First-principles data

DFT-PBEsol run on cubic strontium titanate, uniaxial strain ∥ [111]: +1.5% finished: calculated smallest direct gap = 2.128 eV; vs lab value: unstrained SrTiO3 (cubic perovskite, Pm-3m): smallest direct gap 3.75 eV (Γ-Γ)
GW (G0W0 from PBE) run on ordered Hf0.25Ti0.75O2 (space group C2/m, #12) finished: calculated smallest direct gap = 3.346 eV
PW91 run on In4ScAlN6 (space group P3m1, #156) finished: calculated smallest direct gap = 0.751 eV
optB88-vdW run on Cu4InGa3O8 (space group P-3m1, #164), under biaxial strain of +2% in the (10-10) plane, other dimensions fixed finished: calculated smallest direct gap = 0.990 eV
HSE06@PBE run on PbFBr (space group P4/nmm, #129) finished: calculated smallest direct gap = 3.415 eV
HSE06@PBE run on sphalerite zinc telluride, (001)-plane biaxial strain: +0.5% finished: calculated smallest direct gap = 1.849 eV; vs lab value: unstrained ZnTe (F-43m): band gap 2.3 eV (300 K)
HSE06@PBE run on BaMg2Bi2 (space group P-3m1, #164) finished: calculated smallest direct gap = 1.170 eV
DFT (LDA) run on WSTe (space group Pm), -1% biaxial strain in the (001) plane finished: calculated smallest direct gap = 0.795 eV
HSE06@PBE run on Mg3CdHg4O8 (space group Pm) finished: calculated smallest direct gap = 0.785 eV
revPBE run on BaSrZr2O6 (space group P4/mmm, #123) finished: calculated smallest direct gap = 3.546 eV
HSE06@PBE run on RbGa3 (space group I-4m2, #119), (100)-plane biaxial strain: +1.2% (remark: doubtful: the step to a band edge, which was taken from another method's bands, may not hold here) finished: calculated smallest direct gap = 0.484 eV
HSE06@PBE run on Pb2BiNbO6 (space group Amm2), on the lattice of Ba2BiNbO6 finished: calculated smallest direct gap = 2.723 eV
DFT-HSE06 run on 2H-Si0.5Ge0.5 finished: calculated smallest direct gap = 1.115 eV
DFT-HSE06 run on ordered Ge0.4Si0.6 (space group Cm, #8) finished: calculated smallest direct gap = 1.513 eV
DFT-PBE run on monoclinic rubidium molybdate, uniaxial strain ∥ [100]: +2.25% finished: calculated smallest direct gap = 4.479 eV
WC run on ScCu2GaO4 (space group C2/m) finished: calculated smallest direct gap = 1.374 eV
DFT (LDA) run on KLaTe2 (space group R-3m, #166) finished: calculated smallest direct gap = 2.084 eV
PBE0@PBE run on GeSb2SeTe3, sheet, +3.6% uniaxial strain in its plane, at right angles to a shortest lattice vector finished: calculated smallest direct gap = 1.367 eV
HSE06@PBE run on ordered Mo0.5W0.5Te2 (space group P-3m1, #164) finished: calculated smallest direct gap = 1.361 eV
DFT-HSE06 run on Cu4OS (space group P-43m, #215), uniaxial strain ∥ [111]: +2% finished: calculated smallest direct gap = 2.373 eV
DFT-PBEsol run on MgZn3S2Se2 (space group P3m1, #156) finished: calculated smallest direct gap = 1.473 eV
HSE06@PBE run on In4Ga3BN8 (space group Pm) finished: calculated smallest direct gap = 1.240 eV
DFT-HSE06 run on cubic gallium antimonide finished: calculated smallest direct gap = 0.287 eV; vs lab value: band gap 0.7 eV (cubic, 300 K)
DFT (LDA) run on aluminum chloride (space group C2/m, #12), uniaxial strain ∥ [010]: +1% finished: calculated smallest direct gap = 4.919 eV
DFT-r2SCAN run on W2MoO9 (space group Cmmm), +2.25% biaxial strain in the (001) plane finished: calculated smallest direct gap = 1.103 eV
PBE0@PBE run on GeSiO4 (space group P-421m), at 2.5 GPa finished: calculated smallest direct gap = 5.993 eV
DFT-r2SCAN run on hexagonal-diamond germanium (remark: doubtful: the gap is so narrow that the bands may be crossed or inverted) finished: calculated smallest direct gap = 0.103 eV
optB88-vdW run on 1T-hafnium disulfide (space group P-3m1, #164) finished: calculated smallest direct gap = 1.893 eV
PBE0@PBE run on Pb2LaNbO6 (space group Pmm2, #25) finished: calculated smallest direct gap = 3.809 eV
DFT-PBEsol run on B4AlNP4 (space group R3m, #160) finished: calculated smallest direct gap = 1.877 eV
DFT-PBEsol run on Cd2SSe (space group P3m1), on the lattice of Hg2SSe finished: calculated smallest direct gap = 0.598 eV
B3LYP+D3(BJ)-ATM run on ScBa2NbO6 (space group P4/mmm), +4.5% biaxial strain in the (001) plane, other dimensions held finished: calculated smallest direct gap = 2.328 eV